{"formula": "the gas-phase reaction GaH2(NHMe) → GaH + MeNH2", "xc": "CCSD(T)//PBE0-D3(BJ)", "remark": "not checked against measurements", "molar enthalpy of reaction, Δ_rH_m, at 298 K [kJ/mol]": 114.6}
{"formula": "the gas-phase reaction CHCCHCCHCHO → CHCCCCHCHO + H", "xc": "optB88-vdW//PBE0-D3(BJ)", "remark": "not checked against measurements", "298 K enthalpy of reaction [kJ/mol]": 313.3}
{"formula": "gas-phase reaction TiI3 → TiI2 + I", "xc": "rev-vdW-DF2//PBE0-D3(BJ)", "remark": "not checked against measurements", "298 K enthalpy of reaction [kJ/mol]": 317.2}
{"formula": "the gas-phase abstraction HfI4 + CH3 → HfI3 + CH3I", "xc": "PW6B95-D3(BJ)//ωB97X-D3(BJ)", "remark": "the same calculation in ωB97M-V missed its lab check on transition metals' reaction enthalpies; strong spin-orbit coupling is left out", "H(products) − H(reactants) at 298 K [kJ/mol]": 116.3}
{"formula": "gas-phase formation of MoO2(HCOO)Br and HBr from MoO2Br2 and HCOOH by protonolysis", "xc": "CCSD(T)//ωB97X-D3(BJ)", "remark": "the same calculation in ωB97M-V missed its lab check on transition metals' reaction enthalpies", "H(products) − H(reactants) at 298 K [kJ/mol]": 23.6}
{"formula": "gas-phase reaction Bi(OMe)3 + H2O → Bi(OH)(OMe)2 + MeOH", "xc": "ωB97M-V//PBE0-D3(BJ)", "remark": "not checked against measurements", "molar enthalpy of reaction, Δ_rH_m, at 298 K [kJ/mol]": 2.7, "ΔG (298 K, 1 bar) [kJ/mol]": -7, "ΔG (500 K, 1 bar) [kJ/mol]": -13, "ΔG (700 K, 1 bar) [kJ/mol]": -19}
{"formula": "gas-phase reaction Zn(C2H5)(acac) → ZnH(acac) + C2H4", "case": "acac: acetylacetonate", "xc": "ωB97M-V//PBE0-D3(BJ)", "remark": "this method missed its lab check", "298 K enthalpy of reaction [kJ/mol]": 95.6}
{"formula": "the gas-phase reaction CH3CH2C(O)CHCHCCH → CH2C(O)CHCHCCH + CH3", "xc": "rev-vdW-DF2//PBE0-D3(BJ)", "remark": "not checked against measurements", "298 K enthalpy of reaction [kJ/mol]": 340.0}
{"formula": "gas-phase reaction WO2Cl2 → WOCl2 + O", "xc": "ωB97M(2)//PBE0-D3(BJ)", "remark": "not checked against measurements; a ground state's spin is unsure", "298 K enthalpy of reaction [kJ/mol]": 692.3}
{"formula": "the gas-phase reaction V(OEt)4 → VH(OEt)3 + MeCHO", "xc": "r2SCAN-D4//PBE0-D3(BJ)", "remark": "not checked against measurements", "molar enthalpy of reaction, Δ_rH_m, at 298 K [kJ/mol]": 208.8}
{"formula": "gas-phase reaction Ir(C5Me5)(cod) + H2 → IrH(cod) + C5Me5H", "case": "cod: 1,5-cyclooctadiene", "xc": "PBE0-D3(BJ)", "remark": "not checked against measurements", "molar enthalpy of reaction, Δ_rH_m, at 298 K [kJ/mol]": 247.7, "reaction entropy at a temperature of 298 K and a pressure of 1 bar [J/(mol K)]": 84}
{"formula": "gas-phase reaction Zn(C2H5)Br → Zn(C2H5) + Br", "xc": "r2SCAN-D4//PBE0-D3(BJ)", "remark": "not checked against measurements", "298 K enthalpy of reaction [kJ/mol]": 394.7}
{"formula": "the gas-phase reaction cyclo[CH(SiI3)CHCHCHCH] → cyclo[C(SiI2)CHCHCHCH] + HI", "xc": "r2SCAN-D4//PBE0-D3(BJ)", "remark": "not checked against measurements", "298 K enthalpy of reaction [kJ/mol]": 246.5}
{"formula": "gas-phase reaction Ir(allyl)(cod) + NH3 → Ir(NH2)(cod) + propene", "case": "cod: 1,5-cyclooctadiene", "xc": "PBE0-D3(BJ)", "remark": "not checked against measurements; a species has a lower, rearranged form", "molar enthalpy of reaction, Δ_rH_m, at 298 K [kJ/mol]": 110.2, "reaction entropy at a temperature of 298 K and a pressure of 1 bar [J/(mol K)]": 45}
{"formula": "gas-phase reaction SiI3N(C(CH3)(NCH3))(CH3) → SiIN(C(CH3)(NCH3))(CH3) + I2", "xc": "ωB97M(2)//PBE0-D3(BJ)", "remark": "not checked against measurements", "298 K enthalpy of reaction [kJ/mol]": 247.8}
{"formula": "bimolecular gas-phase exchange MoO2F2 + AlH3 → MoH(O)2F + AlH2F", "xc": "r2SCAN-D4//ωB97X-D3(BJ)", "remark": "not checked against measurements", "H(products) − H(reactants) at 298 K [kJ/mol]": -50.3}
{"formula": "the gas-phase reaction CHCNH2 → CHCNH + H", "xc": "ωB97M-V//PBE0-D3(BJ)", "298 K enthalpy of reaction [kJ/mol]": 358.5}
{"formula": "gas-phase reaction SiCl3(CH2CH2CH3) + Si(NH2)(OSiH3)3 → Si(OSiH3)3(NHSiCl2(CH2CH2CH3)) + HCl", "case": "second reactant: a molecular model of an amino group on oxide; surface modeled: silicon oxynitride", "xc": "ωB97M-V//ωB97X-D3(BJ)", "remark": "not checked against measurements", "H(products) − H(reactants) at 298 K [kJ/mol]": 3.0, "free enthalpy of reaction ΔrG at 100 °C and 1 bar [kJ/mol]": 27.1, "free enthalpy of reaction ΔrG at 200 °C and 1 bar [kJ/mol]": 34.1, "free enthalpy of reaction ΔrG at 300 °C and 1 bar [kJ/mol]": 41.0, "free enthalpy of reaction ΔrG at 400 °C and 1 bar [kJ/mol]": 47.9}
{"formula": "gas-phase reaction WOBr2 → WOBr + Br", "xc": "PBE0-D3(BJ)", "remark": "not checked against measurements; a ground state's spin is unsure", "298 K enthalpy of reaction [kJ/mol]": 387.5, "entropy change on reaction at a temperature of 298 K and a pressure of 1 bar [J/(mol K)]": 133}
{"formula": "gas-phase abstraction Ru(CH2CHCHCH2)(PhEt) + H → Ru(cyclo[C(CHCH3)CHCHCHCHCH])(CH2CHCHCH2) + H2", "case": "PhEt: ethylbenzene", "xc": "ωB97M-V//ωB97X-D3(BJ)", "remark": "this method missed its lab check on transition metals' reaction enthalpies", "H(products) − H(reactants) at 298 K [kJ/mol]": -53.7, "free enthalpy of reaction ΔrG at 100 °C and 1 bar [kJ/mol]": -62.2, "free enthalpy of reaction ΔrG at 200 °C and 1 bar [kJ/mol]": -64.9, "free enthalpy of reaction ΔrG at 300 °C and 1 bar [kJ/mol]": -67.8, "free enthalpy of reaction ΔrG at 400 °C and 1 bar [kJ/mol]": -70.8}
{"formula": "gas-phase reaction SnH3(SiMe3) → SnH2 + SiHMe3", "xc": "ωB97M-V//PBE0-D3(BJ)", "remark": "not checked against measurements", "molar enthalpy of reaction, Δ_rH_m, at 298 K [kJ/mol]": 95.0, "ΔG (298 K, 1 bar) [kJ/mol]": 52, "ΔG (500 K, 1 bar) [kJ/mol]": 21, "ΔG (700 K, 1 bar) [kJ/mol]": -9}
{"formula": "gas-phase reaction TiEt(NMe2)3 → TiH(NMe2)3 + C2H4", "xc": "PBE0-D3(BJ)", "remark": "not checked against measurements", "molar enthalpy of reaction, Δ_rH_m, at 298 K [kJ/mol]": 132.6, "reaction entropy at a temperature of 298 K and a pressure of 1 bar [J/(mol K)]": 144}
{"formula": "gas-phase oxygen transfer Ru(C2H5)Cp(CO) + N2O → RuO(C2H5)Cp(CO) + N2", "xc": "ωB97M-V//ωB97X-D3(BJ)", "remark": "this method missed its lab check on transition metals' reaction enthalpies", "H(products) − H(reactants) at 298 K [kJ/mol]": -94.4, "free enthalpy of reaction ΔrG at 100 °C and 1 bar [kJ/mol]": -101.0, "free enthalpy of reaction ΔrG at 200 °C and 1 bar [kJ/mol]": -102.8, "free enthalpy of reaction ΔrG at 300 °C and 1 bar [kJ/mol]": -104.7, "free enthalpy of reaction ΔrG at 400 °C and 1 bar [kJ/mol]": -106.7}
{"formula": "gas-phase reaction Al(CH3)BrCl → AlCl + CH3Br", "xc": "optB88-vdW//PBE0-D3(BJ)", "remark": "not checked against measurements", "298 K enthalpy of reaction [kJ/mol]": 260.7}
{"formula": "gas-phase reaction Al(N(CH3)2)(C2H5)2 → AlH(N(CH3)2)(C2H5) + C2H4", "xc": "ωB97M-V//PBE0-D3(BJ)", "remark": "this method missed its lab check", "298 K enthalpy of reaction [kJ/mol]": 117.4}
{"formula": "the gas-phase reaction C2H4 → CH2CH + H", "xc": "RPBE//PBE0-D3(BJ)", "298 K enthalpy of reaction [kJ/mol]": 434.2}
{"formula": "gas-phase reaction Al(CH3CH(CH2)CH3)Br2 → AlHBr2 + CH3C(CH2)CH3", "xc": "RPBE//PBE0-D3(BJ)", "remark": "the same calculation in ωB97M-V missed its lab check", "298 K enthalpy of reaction [kJ/mol]": 78.0}
{"formula": "gas-phase reaction MoOF4 + cyclo[NHSiH2NHSiH2] → MoO(NHSiH2NHSiH2F)F3", "case": "second reactant: a molecular model of a silazane ring of two Si; surface modeled: silicon nitride", "xc": "PBE0-D3(BJ)//ωB97X-D3(BJ)", "remark": "not checked against measurements; the new group bends back onto the metal, which a surface may not allow; a structure keeps a stray imaginary mode", "H(products) − H(reactants) at 298 K [kJ/mol]": -163.5}
{"formula": "gas-phase reaction SnH3(NHtBu) → SnH3(NH2) + Me2C=CH2", "xc": "ωB97M-V//PBE0-D3(BJ)", "remark": "not checked against measurements", "molar enthalpy of reaction, Δ_rH_m, at 298 K [kJ/mol]": 62.5, "ΔG (298 K, 1 bar) [kJ/mol]": 9, "ΔG (500 K, 1 bar) [kJ/mol]": -28, "ΔG (700 K, 1 bar) [kJ/mol]": -64}
{"formula": "the gas-phase silylation Ir(acac)(CO)2 + SiH4 → Ir(SiH3)(CO)2 + Hacac", "case": "Hacac: acetylacetone (enol), acac: acetylacetonate", "xc": "PW6B95-D3(BJ)//ωB97X-D3(BJ)", "remark": "not checked against measurements", "H(products) − H(reactants) at 298 K [kJ/mol]": 124.7}
{"formula": "formation of MoHCl(CO)5 from Mo(CO)5 and HCl by gas-phase oxidative addition", "xc": "PBE0-D3(BJ)//ωB97X-D3(BJ)", "remark": "the same calculation in ωB97M-V missed its lab check on transition metals' reaction enthalpies", "H(products) − H(reactants) at 298 K [kJ/mol]": -61.2}
{"formula": "gas-phase reaction Si(CH3)3(OCH3) + Si(OH)(OSiH3)3 → Si(OH)(CH3)3 + Si(OCH3)(OSiH3)3", "case": "second reactant: a molecular model of a lone silanol; surface modeled: silica", "xc": "CCSD(T)//ωB97X-D3(BJ)", "remark": "not checked against measurements", "H(products) − H(reactants) at 298 K [kJ/mol]": -0.8}